At the r2SCAN+U level, orthorhombic YTiO3 (at 600 K) shows a frequency at 50% cumulative lattice thermal conductivity of 77 cm⁻¹ and a frequency at 90% cumulative lattice thermal conductivity of 330 cm⁻¹.
At the r2SCAN and r2SCAN+rVV10 level, tetragonal strontium tin telluride (Sr4SnTe5) (No. 139) (remark: has imaginary modes) shows an ion-clamped dielectric constant of 9.21, a refr. index of 3.03, a birefringence magnitude of 0.656, an optical reflectivity at photon energies below Eg of 0.254, an electronic polarizability αe of 63.1 Å³ per formula unit and a highest polar LO phonon frequency of 164 cm⁻¹.
At the r2SCAN+U level, triclinic silver iron vanadium oxide (AgFeV2O7) (No. 2) shows a one-dimensional r.m.s. amplitude of vibration of silver atoms at 0 K of 0.050 angstrom, a one-dimensional r.m.s. amplitude of vibration of iron atoms at 0 K of 0.041 angstrom, a one-dimensional r.m.s. amplitude of vibration of vanadium atoms at 0 K of 0.039 angstrom and a one-dimensional r.m.s. amplitude of vibration of oxygen atoms at 0 K of 0.065 angstrom.
According to HSE06+SOC, electrons in Ca2NI (P63/mmc) has a Seebeck coefficient α for a doping density of 1e+18/cm³ at 900 K of -705 μV/K, a Seebeck coefficient α for a doping density of 1e+19/cm³ at 900 K of -507 μV/K, a Seebeck coefficient α for a doping density of 1e+20/cm³ at 900 K of -312 μV/K and a Seebeck coefficient α for a doping density of 1e+21/cm³ at 900 K of -137 μV/K.
According to DFT-r2SCAN, monoclinic BiTeO4 (No. 9) has an energy above the convex hull of 0.0 meV/atom, a cohesive energy of the solid of 3.88 eV per atom, a mass density of 7.90 g/cm³ and a formation energy with SOC of -1.132 eV per atom.
According to DFT-r2SCAN, orthorhombic FeCoAl12 intermetallic (No. 38) has a TCR at 300 K of 0.39 % per K, a 77 K resistivity of 4.4 μΩ cm, a ρ_wire (8 nm, 300 K, best of three axes) of 42 μΩ cm, a current-weighted average electron MFP ⟨ℓ⟩ at 300 K of 6.3 nm, a Drude relaxation time at 300 K of 11 fs and a carrier thermal conductivity at 300 K according to the Wiedemann–Franz law of 21 W/m·K.
At the r2SCAN+SOC level, holes in ZnGaAlTeSe3 (P1) shows a Seebeck coefficient α for a doping density of 1e+18/cm³ at 600 K of 604 μV/K, a Seebeck coefficient α for a doping density of 1e+19/cm³ at 600 K of 408 μV/K, a Seebeck coefficient α for a doping density of 1e+20/cm³ at 600 K of 231 μV/K and a Seebeck coefficient α for a doping density of 1e+21/cm³ at 600 K of 106 μV/K.
According to r2SCAN+rVV10, monoclinic ZrTeSeS (No. 11) (at 300 K) has a frequency at 50% cumulative lattice thermal conductivity of 40 cm⁻¹ and a frequency at 90% cumulative lattice thermal conductivity of 98 cm⁻¹.
At the r2SCAN+U level, tapiolite-(Mn) (MnTa2O6) shows an rms displacement of Mn along c at 298 K of 0.066 angstrom, a root mean square atomic displacement (Mn, ⊥ c, 298 K) of 0.084 angstrom, an rms displacement of Ta along c at 298 K of 0.059 angstrom, a root mean square atomic displacement (Ta, ⊥ c, 298 K) of 0.071 angstrom, an rms displacement of O along c at 298 K of 0.072 angstrom and a root mean square atomic displacement (O, ⊥ c, 298 K) of 0.079 angstrom.
According to HSE06+SOC, tetragonal silver cadmium gallium telluride (AgCd2GaTe4) (No. 121) has an intrinsic S at 600 K of -668 μV/K and an intrinsic S at 900 K of -426 μV/K.
At the r2SCAN+rVV10 and r2SCAN level, tetragonal silver zinc aluminum telluride (AgZn2AlTe4) (No. 121) shows a strongest IR peak position of 306 cm⁻¹, an integrated molar absorption coefficient of the strongest IR band of 483 km/mol, a sum of infrared (IR) band intensities of 1393 km/mol and a highest polar LO phonon frequency of 330 cm⁻¹.
At the DFT-r2SCAN level, tetragonal lanthanum zinc titanium oxide (La2ZnTi3O10) (No. 119) shows a strongest IR peak position of 224 cm⁻¹, an integrated molar absorption coefficient of the strongest IR band of 6061 km/mol, a sum of infrared (IR) band intensities of 25572 km/mol and a highest polar LO phonon frequency of 842 cm⁻¹.
At the r2SCAN+SOC level, AgRhSe2 (R-3m) (remark: The undoped crystal's own electrons and holes change the coefficient by 10 μV/K or more up to 10¹⁸ per cm³ at 300 K, up to 10²⁰ at 600 K and up to 10²⁰ at 900 K, and the second set's often at heavier doping and lower temperature too. Those values, of which some even have their sign reversed, hang on the gap, and on giving electrons and holes the same relaxation time. r2SCAN usually makes a gap too narrow. HSE06 gives these bands a gap of 0.70 eV) shows an intrinsic conductivity per unit relaxation time (σ/τ) at T = 300 K of 0.012 ×10¹⁸ per Ω m s, an intrinsic conductivity per unit relaxation time (σ/τ) at T = 600 K of 0.69 ×10¹⁸ per Ω m s and an intrinsic conductivity per unit relaxation time (σ/τ) at T = 900 K of 3.3 ×10¹⁸ per Ω m s.
At the r2SCAN+U level, MnPtF6 (R-3) (at 600 K) shows a frequency at 50% cumulative lattice thermal conductivity of 50 cm⁻¹ and a frequency at 90% cumulative lattice thermal conductivity of 140 cm⁻¹.
At the HSE06+SOC level, electron transport in triclinic C6H6N4O3Pb (No. 2) (remark: The electrons are so heavy that they may hop rather than move in bands, which the calculation assumes) shows a Seebeck coefficient α for a doping density of 1e+18/cm³ at 300 K of -739 μV/K, a Seebeck coefficient α for a doping density of 1e+19/cm³ at 300 K of -541 μV/K, a Seebeck coefficient α for a doping density of 1e+20/cm³ at 300 K of -342 μV/K and a Seebeck coefficient α for a doping density of 1e+21/cm³ at 300 K of -140 μV/K.
According to r2SCAN+SOC, electrons in half-Heusler TiPtSn (F-43m) (remark: The undoped crystal's own electrons and holes change the coefficient by 10 μV/K or more up to 10¹⁸ per cm³ at 600 K and up to 10¹⁹ at 900 K, and the second set's often at heavier doping and lower temperature too. Those values hang on the gap, and on giving electrons and holes the same relaxation time) has a maximum PF/τ at 300 K of 23 ×10¹⁰ W/(m K² s), a maximum PF/τ at 600 K of 57 ×10¹⁰ W/(m K² s) and a maximum PF/τ at 900 K of 74 ×10¹⁰ W/(m K² s).
At the r2SCAN+U and HSE06 level, weberite-type Na2NiCrF7 shows a strongest IR peak position of 548 cm⁻¹, an integrated molar absorption coefficient of the strongest IR band of 525 km/mol, a sum of infrared (IR) band intensities of 2516 km/mol and a highest polar LO phonon frequency of 646 cm⁻¹.
According to r2SCAN+rVV10 and r2SCAN, 4H-CdBr2 has a Fröhlich polaron constant α of conduction electrons of 1.64, an e⁻ polaron binding energy of 34 meV, an electron-polaron mass m_pol of 0.38 mₑ and an average LO phonon energy of 20 meV.
At the r2SCAN+rVV10 level, mackinawite (FeS) (P4/nmm) shows an average on-site force constant of Fe of 162 N/m and an average on-site force constant of S of 148 N/m.
At the HSE06+SOC level, monoclinic AgGaTeS (No. 9) shows an intrinsic Seebeck coefficient along the direction of highest electrical conductivity at 900 K of -568 μV/K, a zero-doping Seebeck coefficient at 900 K in the second most conductive principal direction of -672 μV/K and an undoped Seebeck coefficient along the third-best conducting direction at 900 K of -682 μV/K.
At the DFT-r2SCAN level, orthorhombic strontium calcium zinc phosphide (SrCaZnP2) (No. 36) (at 300 K) shows a κL of 2.4 W/m·K, a lattice thermal conductivity κ_pure of isotopically pure material of 2.4 W/m·K, a κL at 100 nm grain size of 1.8 W/m·K, a lattice thermal diffusivity of 1.5 mm²/s, a CV of 1.57 MJ/(m³ K) and a specific-heat-weighted anharmonic phonon linewidth in percent of frequency of 2.0.
At the HSE06+SOC level, holes in Mg3MoO6 (R3) shows a maximum PF/τ at 300 K of 15 ×10¹⁰ W/(m K² s), a maximum PF/τ at 600 K of 28 ×10¹⁰ W/(m K² s) and a maximum PF/τ at 900 K of 30 ×10¹⁰ W/(m K² s).
According to r2SCAN and r2SCAN+rVV10, tetragonal In2TeSe2 (No. 109) has a highest polar LO phonon frequency of 239 cm⁻¹.
According to HSE06+SOC, holes in the valence band of hexagonal Al5C3N (No. 186) has a Seebeck coefficient α for a doping density of 1e+18/cm³ at 300 K of 668 μV/K, a Seebeck coefficient α for a doping density of 1e+19/cm³ at 300 K of 470 μV/K, a Seebeck coefficient α for a doping density of 1e+20/cm³ at 300 K of 270 μV/K and a Seebeck coefficient α for a doping density of 1e+21/cm³ at 300 K of 73 μV/K.